Q: What does r2SCAN meta-GGA give for an In atom (with a share of the trapped electrons; neighbours O at 2.09, 2.11, 2.40 and 2.40 Å; nearest metal In at 2.80 Å; 2.63 Å from the defect) at interstitial H (charge -1; as a hydroxyl; nearest metals In at 2.5 Å, In at 2.5 Å, In at 2.6 Å, In at 2.8 Å and Ga at 3.0 Å) in non-crystalline In-Ga oxide of metal composition In:Ga = 1:1 (remark: such values missed their lab check, which had only other elements; a learned potential made the glass; metals trap two of the electrons, and in HSE06 such forms are almost never as stable as charge +1; includes a lasting rearrangement of the glass)?
A: The ¹¹⁵In C_Q is 358 MHz and the asymmetry parameter of the nuclear quadrupole interaction is 0.81.

Q: What does transition-state theory on PBEsol give for a single In adatom on W(211) (remark: the same calculation in r2SCAN+rVV10 missed its lab check on barriers)?
A: The jump rate per path in the next-easiest direction after the easiest at 25 °C is 5.3e-09 s⁻¹, the jump rate per path in the next-easiest direction after the easiest at 100 °C is 8.4e-05 s⁻¹, the jump rate per path in the next-easiest direction after the easiest at 250 °C is 5.2 s⁻¹ and the jump rate per path in the next-easiest direction after the easiest at 400 °C is 2300 s⁻¹.

Q: What does ωB97M-V//ωB97X-D3(BJ) give for the gas-phase protolysis Pt(CH3)2CpF + HF → Pt(CH3)CpF2 + CH4?
A: The κ_Eckart (highest TS, 100 °C) is 1.3, the κ_Eckart (highest TS, 200 °C) is 1.2, the κ_Eckart (highest TS, 300 °C) is 1.1 and the κ_Eckart (highest TS, 400 °C) is 1.1.

Task: estimate the LAK on r²SCAN geometries result for an O atom (neighbours Ga at 1.88 Å (which has 4 O), In at 2.11 Å (3 O), In at 2.23 Å (6 O), In at 2.47 Å (6 O); 3.99 Å from the defect) at an O vacancy holding one H (charge 0; as H on metal; the missing O was bonded to 2 In and 2 Ga; nearest metals Ga at 1.9 Å, Ga at 2.1 Å, In at 2.2 Å, In at 2.6 Å and Ga at 3.4 Å) in non-crystalline In-Ga oxide of metal composition In:Ga = 2:1 (remark: not checked against measurements; a learned potential made the glass; the structure isn't a minimum in HSE06; it may ionize in a larger cell; this form is never the stable one in HSE06).
Answer: A_iso(¹⁷O) -47.8 MHz, smallest-magnitude ¹⁷O A-tensor principal component -38.9 MHz, intermediate-magnitude principal value of the ¹⁷O hyperfine tensor -39.3 MHz and ¹⁷O HFC tensor principal value of greatest magnitude -65.1 MHz

Task: estimate the DFT (PBEsol) result for the band of the bend of OH bonded to Ga and In (mixed with the Si-O stretch of O bonded to Ga and Si; the higher in wavenumber of 2 such; one mode per cell) at the reacting site after the step O-SiH2(NHtBu)* + H2O → O-SiH2(OH)* + tBuNH2 (earlier: SiH2(NHtBu)2 binds at O-H and loses NHtBu as tBuNH2) on amorphous InGaZnO₄ slab bearing 6.9 OH per square nanometer of surface (simulation cell of 1.2 nm²) (remark: not checked against measurements; one small patch, and a learned potential made the glass; the product may have lower forms; rough, from few k-points).
Answer: absolute IR intensity A per cell (E ∥ surface, both directions summed) 480 km/mol

Task: estimate the r2SCAN meta-GGA result for an O atom (bonded to 1 In, 1 Ga and 2 Zn; 3.93 Å from the defect) at interstitial H (charge -1; as H on metal; nearest metals In at 1.9 Å, In at 2.0 Å, Ga at 3.0 Å, Ga at 3.2 Å and In at 3.4 Å) in amorphous In-Ga-Zn-O (In:Ga:Zn = 2:3:1) (remark: such values missed their lab check; a learned potential made the glass; the structure isn't a minimum in HSE06; usually not the lowest form at this charge).
Answer: ¹⁷O NMR quadrupolar coupling parameter C_Q -3.10 MHz and asymmetry parameter of the nuclear quadrupole interaction 0.49

Q: What does DD-r²SCAN give for substitutional gold on the indium site in zinc-blende InP (F4̄3m) (most stable configuration of each charge state)?
A: The relaxation volume at charge -2, Fermi level at the top of the valence band is -6.5 Å^3, the defect relaxation volume in charge state -2 at E_F = E_CBM is -34.6 Å^3, the ∂E^f/∂ε_biax, (001) plane, tensile ε > 0, q = -2, E_F = VBM is 26 meV/% and the ∂E_form/∂ε for [110] uniaxial loading with free lateral relaxation, tensile strain positive, charge -2, Fermi energy at the VBM is 13 meV/%.

Q: What does r2SCAN meta-GGA give for yttrium at the Σ13 (320)[001] symmetric tilt boundary of face-centered cubic Cu (one solute per 0.69 nm² of boundary area) (remark: this method missed its lab check)?
A: The solute binding energy at the most stable site relative to a substitutional site in bulk Cu, negative if bound is -1.82 eV.

Task: estimate the harmonic transition-state theory on r²SCAN+rVV10//rev-vdW-DF2 result for the reaction SiH₃CH₃* → CH₃* + SiH₃* on Ni/Si-terminated NiSi(111) precovered with 1.9 (Cp) per nm² (A = 1.54 nm²) (remark: the same calculation in rev-vdW-DF2 missed its lab check on clean surfaces' barriers; only an estimate, as no saddle converged).
Answer: log10 k_b (s⁻¹ per site, unit coverages) at 300 °C -7.7 and decadic logarithm of the reactive sticking coefficient at 300 °C in the absence of blocking by the layer -8.2

Task: estimate the HSE06-D3(BJ)//r²SCAN+rVV10 result for the reaction Zr* + 4 F* + 3 SiH4(g) → Zr vacancy + ZrH3F(g) + 3 SiH3F(g) at a top Zr atom (originally bonded to 6 F) on β-ZrF4(-111) (1.80 nm² cell) (remark: r2SCAN+rVV10 missed its lab check on which materials etch).
Answer: overall reaction energy per atom removed 5.97 eV

Task: estimate the r²SCAN+rVV10 result for a single Al adatom on Al(111) with Pb in a quarter of its top layer (remark: this method missed its lab check on metal adatoms; the adatom is metastable, as it's lower once it enters or rearranges the surface; the added element's arrangement is assumed).
Answer: atomic adsorption energy with respect to the isolated atom (negative means binding) -2.961 eV

Q: What does PBEsol on HSE06 geometries give for substitutional nitrogen on the oxygen site adjacent to substitutional nitrogen on the oxygen site in ferroelectric orthorhombic HfO₂ (charge +1, spin 1/2, on the O site with 3 Hf at a mean 2.10 Å and the O site with 3 Hf at a mean 2.10 Å, about C1 symmetry, nucleus: Hf with 6 O at 2.10 to 2.31 Å and 1 N at 2.17 Å, 3.04 Å from the atom with the most spin) (remark: the electron may be partly the host's own; the isotropic part lacks core polarization)?
A: The ¹⁷⁷Hf Fermi contact hyperfine interaction is 85.7 MHz and the ¹⁷⁷Hf dipolar HFC A_dip (A∥ = A_iso + 2A_dip) is 7.55 MHz.

Q: What does harmonic transition-state theory on RPBE//rev-vdW-DF2 give for dissociation of adsorbed cyclo[CH(SiH₃)CHCHCHCH] into cyclo[CH(SiH₂)CHCHCHCH]* and H* on Si/Ti-terminated Ti₅Si₃(0001) (remark: the program warned about an electronic state; it probably has a faster way to split)?
A: The log₁₀ of the forward rate constant k_f (s⁻¹) at 200 °C is 7.4, the log₁₀ of the forward rate constant k_f (s⁻¹) at 300 °C is 8.3, the log₁₀ of the forward rate constant k_f (s⁻¹) at 400 °C is 9.0, the log10 k_b (s⁻¹ per site, unit coverages) at 300 °C is 0.5 and the reactive sticking coefficient at 300 °C (log10) is 0.0.

Task: estimate the RPBE//r²SCAN+rVV10 result for a neutral N atom on As's site in clean GaAs(001)-c(4×4)β (1.28 nm² cell) (remark: r2SCAN+rVV10 missed its lab check).
Answer: surface segregation energy relative to the eighth atomic layer (negative when favoured) 0.94 eV, segregation energy from the eighth atomic layer to the second atomic layer (a fourfold site next to two anions) (negative if favourable) 0.38 eV, segregation energy from the eighth atomic layer to the second atomic layer (a threefold site next to one anion) (negative if favourable) -0.17 eV, segregation energy from the eighth atomic layer to the fourth atomic layer (negative if favourable) -0.59 eV and ΔE_seg from layer 8 to layer 6 (negative values favour segregation) 0.00 eV

Q: What does r²SCAN with HSE06 band edges give for substitutional lead on the carbon site in Si₂CN₄ (Aea2) (each chemical potential set to the energy per atom of the pure element) (remark: not converged with the cell's size; not checked against measurements)?
A: The defect formation energy at mid-gap is 4.99 eV and the defect charge state q (E_F at midgap) is -1 e.

Task: estimate the LAK on r²SCAN geometries result for a Zn atom (bonded to 3 O at 1.84 to 1.99 Å) in non-crystalline Ga-Zn oxide of metal composition Ga:Zn = 1:2 (defect-free, melt-quenched sample 6) (remark: such values missed their lab check; a learned potential made the glass).
Answer: zinc-67 quadrupolar coupling C_Q 45.9 MHz